gaseous BrF5⁺, doublet, cation of: bromine pentafluoride by ωB97X-D3(BJ) -> Br partial atomic charge (Hirshfeld) 1.00 e, lowest net atomic charge on F from Hirshfeld population analysis -0.01 e, highest Hirshfeld charge on any F atom 0.04 e, Hirshfeld spin population on the Br atom 0.28, minimum stockholder (Hirshfeld) spin population at an individual F atom -0.02, maximum Hirshfeld Nα − Nβ on one F atom 0.18
gaseous BrF5⁻, doublet, anion of: bromine pentafluoride by ωB97X-D3(BJ) -> Br partial atomic charge (Hirshfeld) 0.57 e, lowest net atomic charge on F from Hirshfeld population analysis -0.34 e, highest Hirshfeld charge on any F atom -0.31 e, Hirshfeld spin population on the Br atom 0.36, minimum stockholder (Hirshfeld) spin population at an individual F atom 0.04, maximum Hirshfeld Nα − Nβ on one F atom 0.49